{"formula": "gas-phase dissociative electron attachment e⁻ + Ga(O)Me → GaMe + O⁻", "xc": "r2SCAN-D4//ωB97X-D3(BJ)", "remark": "not checked against measurements", "thermochemical threshold at 0 K [eV]": 3.10}
{"formula": "gas-phase dissociative ionization e⁻ + CoMe(CO)3 → CoMe(CO)2⁺ + CO + 2 e⁻", "xc": "r2SCAN-D4//ωB97X-D3(BJ)", "remark": "not checked against measurements; the double hybrid and the other functionals disagree; a ground state's spin is unsure", "thermochemical threshold at 0 K [eV]": 9.35}
{"formula": "gas-phase dissociative ionization e⁻ + GeH(OMe)2 → Ge(OMe)2 + H⁺ + 2 e⁻", "xc": "ωB97M-V//ωB97X-D3(BJ)", "remark": "not checked against measurements", "thermochemical threshold at 0 K [eV]": 14.47}
{"formula": "gas-phase dissociative electron attachment e⁻ + GeCl3(NMe2) → GeCl3 + NMe2⁻", "xc": "PBE0-D3(BJ)//ωB97X-D3(BJ)", "remark": "not checked against measurements", "thermochemical threshold at 0 K [eV]": 2.51}
{"formula": "gas-phase dissociative ionization e⁻ + CF3CH=CHCF3 → CF3CHCH + CF3⁺ + 2 e⁻", "case": "parent molecule: (E)-1,1,1,4,4,4-hexafluoro-2-butene", "xc": "B2GP-PLYP-D3(BJ)//ωB97X-D3(BJ)", "remark": "this method's mean absolute error is over its lab check's limit", "thermochemical threshold at 0 K [eV]": 13.65}
{"formula": "gas-phase dissociative ionization e⁻ + TiMeCl → TiMe + Cl⁺ + 2 e⁻", "xc": "ωB97M-V//ωB97X-D3(BJ)", "remark": "not checked against measurements", "thermochemical threshold at 0 K [eV]": 17.96}
{"formula": "the gas-phase dissociative ionization e⁻ + NClBr2 → NClBr⁺ + Br + 2 e⁻", "xc": "B2GP-PLYP-D3(BJ)//ωB97X-D3(BJ)", "remark": "not checked against measurements", "thermochemical threshold at 0 K [eV]": 10.82}
{"formula": "gas-phase dissociative ionization e⁻ + MoCp2Br2 → MoCp2Br + Br⁺ + 2 e⁻", "xc": "r2SCAN-D4//ωB97X-D3(BJ)", "remark": "not checked against measurements", "thermochemical threshold at 0 K [eV]": 14.24}
{"formula": "the gas-phase ion-pair formation e⁻ + Ge(OH) → Ge⁺ + OH⁻ + e⁻", "xc": "PBE0-D3(BJ)//ωB97X-D3(BJ)", "remark": "not checked against measurements", "thermochemical threshold at 0 K [eV]": 10.39}
{"formula": "the gas-phase dissociative ionization e⁻ + ZrCl4(CO) → ZrCl3(CO) + Cl⁺ + 2 e⁻", "xc": "B2GP-PLYP-D3(BJ)//ωB97X-D3(BJ)", "remark": "not checked against measurements", "thermochemical threshold at 0 K [eV]": 17.45}
{"formula": "the gas-phase dissociative ionization e⁻ + SO2H2 → HSO2 + H⁺ + 2 e⁻", "xc": "B2GP-PLYP-D3(BJ)//ωB97X-D3(BJ)", "remark": "not checked against measurements", "thermochemical threshold at 0 K [eV]": 16.45}
{"formula": "the gas-phase dissociative electron attachment e⁻ + In(SH) → In + SH⁻", "xc": "ωB97M-V//ωB97X-D3(BJ)", "remark": "not checked against measurements", "thermochemical threshold at 0 K [eV]": 0.92}
{"formula": "fragmentation of a free Pb(OH) molecule into Pb⁺ + OH⁻ by inelastic electron scattering", "xc": "CCSD(T)//ωB97X-D3(BJ)", "remark": "not checked against measurements", "thermochemical threshold at 0 K [eV]": 8.07}
{"formula": "gas-phase dissociative ionization e⁻ + nOctSH → CH3CH2CH2CH2CH2CH2CH2CH2⁺ (rearranged) + SH + 2 e⁻", "case": "parent molecule: 1-octanethiol", "xc": "B2GP-PLYP-D3(BJ)//ωB97X-D3(BJ)", "remark": "not checked against measurements", "thermochemical threshold at 0 K [eV]": 9.86}
{"formula": "gas-phase dissociative electron attachment e⁻ + HfCl3(StBu) → HfCl3 + StBu⁻", "xc": "ωB97M-V//ωB97X-D3(BJ)", "remark": "not checked against measurements", "thermochemical threshold at 0 K [eV]": 1.91}
{"formula": "GeBr2⁻ formation by electron attachment to gas-phase GeBr3 with loss of a neutral bromine atom", "xc": "B2GP-PLYP-D3(BJ)//ωB97X-D3(BJ)", "remark": "not checked against measurements", "thermochemical threshold at 0 K [eV]": -0.10}
{"formula": "electron-induced loss of a singly charged bromine cation from gas-phase NbBr5 leaving neutral NbBr4 and 2 free electrons", "xc": "r2SCAN-D4//ωB97X-D3(BJ)", "remark": "not checked against measurements", "thermochemical threshold at 0 K [eV]": 14.20}
{"formula": "the gas-phase dissociative ionization e⁻ + CuF(OH) → Cu(OH)⁺ + F + 2 e⁻", "xc": "CCSD(T)//ωB97X-D3(BJ)", "remark": "not checked against measurements", "thermochemical threshold at 0 K [eV]": 13.19}
{"formula": "gas-phase dissociative electron attachment e⁻ + CMe4 → CH2tBu + H⁻", "case": "parent molecule: neopentane", "xc": "r2SCAN-D4//ωB97X-D3(BJ)", "remark": "not checked against measurements", "thermochemical threshold at 0 K [eV]": 3.44}
{"formula": "gas-phase dissociative electron attachment e⁻ + GeCl(NMe2)2 → Ge(NMe2)2⁻ + Cl", "xc": "B2GP-PLYP-D3(BJ)//ωB97X-D3(BJ)", "remark": "not checked against measurements", "thermochemical threshold at 0 K [eV]": 2.20}
{"formula": "the gas-phase dissociative ionization e⁻ + SiCl2I2 → SiClI2 + Cl⁺ + 2 e⁻", "xc": "CCSD(T)//ωB97X-D3(BJ)", "remark": "not checked against measurements", "thermochemical threshold at 0 K [eV]": 17.30}
{"formula": "gas-phase dissociative ionization e⁻ + GaEtCl → GaEt⁺ + Cl + 2 e⁻", "xc": "PBE0-D3(BJ)//ωB97X-D3(BJ)", "remark": "not checked against measurements", "thermochemical threshold at 0 K [eV]": 10.38}
{"formula": "the gas-phase dissociative ionization e⁻ + tmeda → (CH3)2NCHCH2N(CH3)2 + H⁺ + 2 e⁻", "case": "parent molecule: tetramethylethylenediamine", "xc": "ωB97M-V//ωB97X-D3(BJ)", "thermochemical threshold at 0 K [eV]": 17.21}
{"formula": "RuF2Cl⁺ + F + 2e⁻ channel in electron ionization of gaseous RuF3Cl", "xc": "PBE0-D3(BJ)//ωB97X-D3(BJ)", "remark": "not checked against measurements; a ground state's spin is unsure", "thermochemical threshold at 0 K [eV]": 13.33}